Mg2AlSn [I4/mmm] by r²SCAN → enthalpy of formation 0.0 eV/atom
Tl$_3$Sb$_2$AsTe$_6$ [C2/m, #12] by r2SCAN+rVV10 → enthalpy of formation -0.2 eV/atom
Au$_2$In$_2$SeS$_3$ [C2, #5] by r2SCAN+rVV10 → enthalpy of formation -0.4 eV/atom
Be$_2$MnF$_6$ [C2/c, #15] by r2SCAN+U → enthalpy of formation -3.3 eV/atom
SrLa3MgAlO8 [Amm2] by r²SCAN → enthalpy of formation -3.5 eV/atom
Cs3PuO4(OH)2·H2O [P21/c] by r²SCAN → enthalpy of formation -1.8 eV/atom
NbO2F [Amm2] by r²SCAN → enthalpy of formation -3.0 eV/atom
CeEr$_3$S$_6$ [P2$_1$/m, #11] by r²SCAN → enthalpy of formation -2.4 eV/atom
ScPdPtSn [F$\bar{4}$3m, #216] by r²SCAN → enthalpy of formation -0.9 eV/atom
Ca2LaAg2Ge2 [R-3m] by r²SCAN → enthalpy of formation -0.5 eV/atom
Pu$_2$Sc$_2$CBi$_2$ [I4/mmm, #139] by r²SCAN → enthalpy of formation -0.8 eV/atom
VFeCoPt [Pmmm, #47] by r²SCAN → enthalpy of formation -0.3 eV/atom